formula	space group	case	observed	theory	remark	energy of formation [eV/atom]
cubic InCr4NiSe8	F-43m	-	-	GGA-PBEsol	doubtful	-0.4
orthorhombic Sr2Bi2O7	Imma	-	-	MS0	doubtful: it includes the strain energy of another functional's geometry	-1.8
orthorhombic Hf2TaNiSi4	Pmm2	-	-	r2SCAN meta-GGA	-	-0.3
triclinic Cu2InAlS2TeSe	P1	-	-	HSE06 hybrid DFT	doubtful: it includes the strain energy of another functional's geometry	-0.7
orthorhombic ZrTi2C	Cmmm	-	-	PET-OMat-S (machine-learned potential)	-	-0.4
monoclinic Au4Al4TeSe7	Pm	-	-	SevenNet-l3i5 (machine-learned potential)	-	-0.5
monoclinic TaHf2S3Se3	Cm	-	-	HSE06 hybrid DFT	doubtful: it includes the strain energy of another functional's geometry	-1.4
VCo5Cu2	I4/mmm	-	-	SevenNet-0 (machine-learned potential)	-	0.0
rhombohedral CdGd3O	R-3m	-	-	SevenNet-0 (machine-learned potential)	-	-1.3
monoclinic Ga3Te4	C2/m	-	-	SCAN	doubtful: it includes the strain energy of another functional's geometry	-0.2
Bi2Sb2STe5	P2/m	-	-	r²SCAN+D3(BJ)	-	-0.2
rhombohedral As2Ge3S3Te3	R3m	-	-	MACE-MPA-0 (machine-learned potential)	doubtful: it includes the strain energy of another functional's geometry	-0.1
tetragonal Ti5In4Al	P4/mmm	-	-	MACE-MPA-0 (machine-learned potential)	-	-0.2
triclinic Au4B4TeSSe6	P1	-	-	r2SCAN meta-GGA	-	0.0
tetragonal Ir5InAl4	P4/mmm	-	-	GGA-PBEsol	-	-0.8
tetragonal Sc4RhCo3	P4/mmm	-	-	WC	doubtful: it includes the strain energy of another functional's geometry	-0.5
monoclinic HfPt2Se6	C2/m	-	-	HSE06+D3(BJ)	doubtful: it includes the strain energy of another functional's geometry	-0.8
tetragonal Ba3ScPt4	P4/mmm	-	-	HSE06 hybrid DFT	-	-0.8
monoclinic Ba2BiSbO6	-	-	-	LAK	-	-2.3
orthorhombic HfZr2TiS8	C222	-	-	GGA-PBEsol	-	-1.4
monoclinic Hg5S2Se2Te	C2/m	-	-	r2SCAN meta-GGA	-	-0.1
RuNi2Al3	P4/mmm	-	-	HSE06 hybrid DFT	doubtful: it includes the strain energy of another functional's geometry	-0.8
tetragonal Ti2Nb3Cu5	P4/mmm	-	-	vdW-DF3-opt1	-	0.0
tetragonal U2Ir2Ga	P4/mbm	-	-	rMS-RPBEl	doubtful: it includes the strain energy of another functional's geometry	-0.4
tetragonal Ti2CrMo	P4/mmm	-	-	GGA-PBEsol	-	0.0
rhombohedral Pt6Ga8Si	R-3	-	-	r²SCAN+rVV10	-	-0.6
tetragonal CeYCu4In2	P4/mmm	-	-	GGA-PBEsol	-	-0.3
wurtzite MgS	P63mc	-	MgS (Fm-3m): formation enthalpy -79.4 kcal/mol, or -1.72 eV/atom (298 K)	r2SCAN meta-GGA	-	-1.7
rhombohedral Sn2Te3	R-3m	-	-	rVV10	-	-0.2
orthorhombic Ni3GeSi2	Pmm2	-	-	PET-OMat-S (machine-learned potential)	doubtful	-0.4
monoclinic Y6ScAlN8	P2/m	-	-	SevenNet-l3i5 (machine-learned potential)	-	-1.6
CdMg2ZnS4	P3m1	P3m1 order with 10% unlike pairs	-	SevenNet-l3i5 (machine-learned potential)	-	-1.1